Simulation summary

Calculations on Me-amd* on Al-terminated Ni2Al3(10-11) (1.21 nm² cell, Me-amd: N,N'-dimethylacetamidinate) with optB88-vdW//rev-vdW-DF2 (remark: not checked against measurements; a forced packing, past saturation) yield a ΔEf per adsorbate at θ = 5.0 nm⁻² (ref. CH4(g), NH3(g), H2(g)) of 3.51 eV.